Computed values

cyclo[C(CH2CH3)CH2CH2CHCH] adsorbed on Ir(211)
functional: rev-vdW-DF2
shortest C–Ir bond length between adsorbate and surface: 2.12 Å
longest C-C bond length in the adsorbate: 1.55 Å